DFT results

2H-molybdenum disulphide in P63/mmc, nearest-neighbor C_S–V_S pair, 2H, expt. lattice, q = -2, defect point group C_3v by r2SCAN => mean separation of the defect's carbon atom from 3 neighbouring molybdenum atoms 1.967 angstrom, total spin moment m_spin 2 Bohr magnetons